Compound  Space group  Method  Shear sound speed (polycrystalline) [km/s]  ΘD (elastic) [K]
Fe4Nb3P4Zr  Pm, no. 6  r²SCAN  4.322  610.2
CrRh20V3  Fmm2, no. 42  SevenNet-0 (machine-learned potential)  2.216  309.4
Al2MoTa2W3  Pm, no. 6  HSE06  3.052  402.8
Ag3CuGa4Pt8  Immm, no. 71  PET-OMAD-S (machine-learned potential)  1.681  230.8
GeO14Sc4Si3  P1, no. 1  rigid-ion Morse (force field)  4.684  683.0
AlGa2Ir2La2  Cm, no. 8  PET-OMAD-S (machine-learned potential)  1.847  227.0
Nb3V5Pd  Imm2  MACE-MPA-0 (machine-learned potential)  2.230  303.2
Hg2S2SeTeZn2  Cm, no. 8  Stillinger-Weber (force field)  1.926  220.1